Calculated properties

When a Ta substitutional on Fe (next to 8 Fe) in D03-ordered triiron aluminide (1 out of 24) is calculated with MACE-MPA-0 (machine-learned potential), the substitution energy is -0.6 eV.
We ran r²SCAN on a neutral missing O atom (next to 2 Ga and 1 Ta) in orthorhombic gallium tantalate (Pnc2) (24-atom supercell, referenced to the pure elements) and found that its formation energy is 5.4 eV.
We ran r²SCAN on a neutral missing C atom (site 4 of 5) in trigonal WNbSi3C5 (P3m1) (40-site supercell) and found that its average outward relaxation of the first-neighbor shell around the defect is -0.268 angstrom and its greatest distance moved by any host atom is 0.304 angstrom.
We ran HSE06 on an Ag substitutional on Ni in tetragonal Ru-Pt-Ni-Al compound RuPt2NiAl4 (I4/mmm) (1 out of 4) and found that its electronic density of states near the Fermi level (within about 0.4 eV) is 0.244 states/eV per atom.